* MnFe2Ni (I4/mmm), +2% biaxial strain in the (001) plane: DFT (LDA) (remark: doubtful) mean density of states in a window of roughly ±0.2 eV centred on E_F 1.207 states/eV per atom, mean carrier speed at the Fermi energy 2.236 10⁵ m/s, degree of spin polarisation around E_F -26.66 %, largest single-site spin moment (m_max) 1.818 μ_B
* SnTe6Ti2 (C2/m): rVV10 (remark: doubtful) mean density of states in a window of roughly ±0.2 eV centred on E_F 0.529 states/eV per atom
* Ba3CoO6 (C2/m), on the lattice of Ba3IrO6: DFT (PBEsol) mean density of states in a window of roughly ±0.2 eV centred on E_F 0.658 states/eV per atom, degree of spin polarisation around E_F -97.88 %
* S2SeTeTi2 (P3m1): DFT (LDA) mean density of states in a window of roughly ±0.2 eV centred on E_F 0.385 states/eV per atom
* AuRhZnZr (I-4m2): DFT (r2SCAN) (remark: doubtful: the average over energy may be far from the value at the Fermi level itself, and can even change the other way) mean density of states in a window of roughly ±0.2 eV centred on E_F 0.525 states/eV per atom, mean carrier speed at the Fermi energy 1.994 10⁵ m/s
* I2K3N4Na (Cm): AM05 mean density of states in a window of roughly ±0.2 eV centred on E_F 0.651 states/eV per atom
* CuIn (P6_3/mmc), at a pressure of 20 GPa: SOGGA mean density of states in a window of roughly ±0.2 eV centred on E_F 0.392 states/eV per atom, mean carrier speed at the Fermi energy 10.97 10⁵ m/s
* Ba2FeO6Zr (Fm-3m): SCAN mean density of states in a window of roughly ±0.2 eV centred on E_F 0.425 states/eV per atom, degree of spin polarisation around E_F -100 %, largest single-site spin moment (m_max) 1.620 μ_B
* B4VW2 (Immm): DFT (r2SCAN) mean density of states in a window of roughly ±0.2 eV centred on E_F 0.371 states/eV per atom
* HfNbTe6Zr (P3m1), (0001) in-plane biaxial strain of +0.8%: DFT (LDA) mean density of states in a window of roughly ±0.2 eV centred on E_F 0.500 states/eV per atom
* L12 Co3Ti: DFT (r2SCAN) (remark: doubtful) mean density of states in a window of roughly ±0.2 eV centred on E_F 0.819 states/eV per atom, mean carrier speed at the Fermi energy 2.829 10⁵ m/s, degree of spin polarisation around E_F -92.64 %, largest single-site spin moment (m_max) 1.281 μ_B
* AlB2-type ScZn2: hybrid DFT (HSE06) mean density of states in a window of roughly ±0.2 eV centred on E_F 0.507 states/eV per atom, mean carrier speed at the Fermi energy 6.077 10⁵ m/s
* AgAu2In2Ni (C2), (010) in-plane biaxial strain of +3%: r²SCAN+SOC mean density of states in a window of roughly ±0.2 eV centred on E_F 0.406 states/eV per atom
* Ga2PSb (R3m), +2.4% uniaxial strain along [0001], other dimensions held: DFT (PBEsol) mean density of states in a window of roughly ±0.2 eV centred on E_F 0.050 states/eV per atom, elastic strain energy 5.655 meV/atom, uniaxial tensile stress (negative in compression) 3.054 GPa
* CuLaSb (I4_1md), using the LaPtSb cell parameters: HISS mean density of states in a window of roughly ±0.2 eV centred on E_F 0.497 states/eV per atom
* CdPtRh2 (Cmmm), using the PtRh2Zn cell parameters: r²SCAN+SOC mean density of states in a window of roughly ±0.2 eV centred on E_F 0.833 states/eV per atom, mean carrier speed at the Fermi energy 4.423 10⁵ m/s
* Ta2GaC MAX phase (P63/mmc), +2.4% uniaxial strain along [1-100]: HSEsol mean density of states in a window of roughly ±0.2 eV centred on E_F 0.320 states/eV per atom, elastic strain energy 7.438 meV/atom, uniaxial tensile stress (negative in compression) 6.338 GPa
* AgAuIn (Ima2): AM05 mean density of states in a window of roughly ±0.2 eV centred on E_F 0.269 states/eV per atom
* TiTaSi4 (F222): rev-vdW-DF2 mean density of states in a window of roughly ±0.2 eV centred on E_F 0.268 states/eV per atom
* Pt3CuAl2 (P4/mmm): hybrid DFT (HSE06) mean density of states in a window of roughly ±0.2 eV centred on E_F 0.224 states/eV per atom
* MgLuPdAg (F-43m): r²SCAN+D3(BJ) mean density of states in a window of roughly ±0.2 eV centred on E_F 0.554 states/eV per atom, mean carrier speed at the Fermi energy 7.126 10⁵ m/s
* InPbSb2 (R-3m): DFT (r2SCAN) mean density of states in a window of roughly ±0.2 eV centred on E_F 0.558 states/eV per atom, mean carrier speed at the Fermi energy 8.840 10⁵ m/s
* Fe2NiW (I4/mmm): r²SCAN+SOC mean density of states in a window of roughly ±0.2 eV centred on E_F 0.772 states/eV per atom, largest single-site spin moment (m_max) 2.240 μ_B, maximum on-site orbital magnetic moment (absolute value) 0.050 μ_B
* AsGaOSi (P4/nmm): MS-PBEl mean density of states in a window of roughly ±0.2 eV centred on E_F 0.276 states/eV per atom